{"compound": "CoNi2Al2", "system": "(001)-oriented slab, thickness ≈ 7 Å, indices referred to the ordered cell, Cu substituted for the outermost Ni", "method": "r2SCAN meta-GGA", "work function [eV]": 4.61}